Calculated properties

- a-SiO2 with an OH site density of 4.1 sites/nm², reaction O-H* + RuCpEt(CO)2 → O-Ru(C5H5)(CO)2* + C2H6 (RuCpEt(CO)2 = dicarbonyl(cyclopentadienyl)(ethyl)ruthenium), 1.45 nm² cell, gas at 10 Pa: transition-state theory on r²SCAN+rVV10 (remark: this method missed its lab check on sticking probabilities; an approximate top, which may be no true saddle; one patch of a glass that a learned potential made; the slab has a lower form) Arrhenius activation energy of the reaction from the adsorbed state (250 °C) 1.07 eV, log10 of the prefactor of the reaction from the adsorbed state in s⁻¹ (250 °C) 14.1, log10 of the rate constant of the reaction from the adsorbed state in s⁻¹ (250 °C) 3.8, log10 of the reverse rate constant in s⁻¹ (250 °C) -2.2, log10 of the reaction probability per collision (250 °C) -6.1
- amorphous Si3N4, surface groups: 4.3 NH2/nm² + 4.3 NH/nm², reaction [C4H11O3Si]* + Ru(tmm)(CO)3 → [C4H11O3Si]Ru(tmm)(CO)2* + CO (Ru(tmm)(CO)3 = tricarbonyl(trimethylenemethane)ruthenium) at a full inhibitor layer of butyltrihydroxysilane (bound by Si(nBu)(OH)3 + NH2* → SiC4H11O3* + NH3; 3.4 per nm²), 1.16 nm² cell, gas at 10 Pa: transition-state theory on HSE06-D3(BJ)//r²SCAN+rVV10 (remark: not checked against measurements; its edge-sharing tetrahedra may be unusually reactive; one patch of a glass that a learned potential made; the slab has a lower form; with estimated vibrations) Arrhenius activation energy of the reaction from the adsorbed state (250 °C) 2.24 eV, log10 of the rate constant of the reaction from the adsorbed state in s⁻¹ (250 °C) -8.1, log10 of the reverse rate constant in s⁻¹ (250 °C) 8.9, log10 of the reaction probability per collision (250 °C) -21.6